## MgPd2In [P4/mmm]
r²SCAN results
average volume of magnesium atoms by Bader partitioning: 5.6 Å³
average volume of palladium atoms by Bader partitioning: 22.3 Å³
average volume of indium atoms by Bader partitioning: 16.4 Å³

## RhYTe [No. 216]
HSE06 results
calculated Eg^dir: 0.89 eV
calculated fundamental gap including spin–orbit effects: 0.79 eV
calculated minimum direct band gap with spin-orbit coupling: 0.79 eV

## Al2Y4S [No. 12]
r²SCAN results
46 component of the elastic stiffness tensor in Voigt notation: 11.4 GPa

## IrRh5Sc2 [No. 55]
r²SCAN results
ε1 at 633 nm: -23
imaginary dielectric function ε2(633 nm): 24

## Ir2Mg3P2 [No. 63]
r²SCAN results
calculated band gap: 0.00 eV

## RuMnSi2 [No. 51]
r²SCAN results
average volume per atom: 11.6 A^3/atom

## ZrY3O6 [No. 148]
r²SCAN results
CBM effective mass: 2.00 mₑ

## GaIrCoHf [No. 216]
r²SCAN results
Ga 4s electron count per atom (filled states): 1.1
centre of gravity of the occupied Ga 4s states with respect to the Fermi energy: -7.72 eV
Ga 4p electron count per atom (filled states): 2.5
centre of gravity of the occupied Ga 4p states with respect to the Fermi energy: -3.89 eV